Computed values

Formula	Space group	Functional	Remark	Result
rubidium lithium gallium fluoride RbLiGaF₆	Imma, #74	r2SCAN	-	net magnetic moment μ 0.11 Bohr magnetons per atom
magnesium nickel oxide MgNi₂O₃	Immm, #71	r²SCAN+U	-	electron effective mass for density of states calculations 4.1 mₑ; Nc at 300 K 2.1e+20 per cm³; spacing of the two lowest conduction bands in the spin channel of the CBM 0.14 eV; mh* 1.8 mₑ; valence band DOS mass 3.3 mₑ; Nv at 300 K 1.5e+20 per cm³
intermetallic TaRu	Cmmm, #65	r2SCAN	-	Ta-site Vzz 1.09 ×10²¹ V/m²; EFG asymmetry parameter η at the Ta site 0.95; unsigned quadrupole coupling constant (QCC) of Ta 83.8 MHz; max. NQR freq. (Ta) 16.2 MHz; Ru-site Vzz -1.76 ×10²¹ V/m²; EFG asymmetry parameter η at the Ru site 0.26
SnSiSe₄	P4̄2c, #112	r²SCAN+rVV10 shifted to the HSE06 gap	-	long-wavelength refractive index 2.65; ion-clamped dielectric constant 7.00; RI at 589 nm 2.90; birefringence in the long-wavelength limit 0.091; birefringence at 589 nm 0.180; lowest photon energy with direct absorption coefficient α_dir ≥ 1 μm⁻¹ 1.48 eV
ZnTi(SO₄)₃	R3c, #161	r2SCAN	-	minimum S–O interatomic distance 1.44 Å; minimum Ti–O interatomic distance 1.93 Å; minimum Zn–O interatomic distance 2.06 Å
MnNiRhPt	Pmmm	r2SCAN	-	electron occupation of the 5d subshell per platinum atom 9.0; mean energy of the filled platinum 5d states measured from the Fermi level -3.69 eV
intermetallic YRhCu	Cmcm, #63	r2SCAN	-	average interband dielectric loss factor ε″ over the 800–2500 nm band 26
intermetallic NbPt₅Zn₄	P4/mmm, #123	r2SCAN	metallic, and in good metals electrons carry most of the heat	bulk/shear modulus ratio 2.57; longitudinal wave speed cL 4.53 km/s; shear wave velocity 2.29 km/s; average sound speed v_avg 2.57 km/s; Debye temperature 314 K; minimum lattice contribution to the thermal conductivity 0.85 W/(m K)
sodium calcium uranium chloride Na₂CaUCl₈	P2/m, #10	r²SCAN+U	-	unsigned quadrupole coupling constant (QCC) of Ca 4.62 MHz; max. NQR freq. (Ca) 0.978 MHz
barium platinum sulfide BaPtS₃	P6₃/mmc, #194	r2SCAN	-	average Ba Bader charge 1.57 e; average Pt Bader charge 0.53 e; average S Bader charge -0.70 e
yttrium manganese silicide YMn₆Si₆	P6/mmm, #191	r2SCAN	-	G 120 GPa; elastic modulus 287 GPa; Poisson's ratio (μ) 0.19; density ρ 5.59 g/cm³; hydrostatic bulk modulus 156 GPa; elastic anisotropy (universal index) 0.11
BaMnS3	Pnma	r2SCAN	-	E above hull 0.0 meV per atom; E_coh per atom 4.31 eV/atom; density ρ 4.25 g/cm³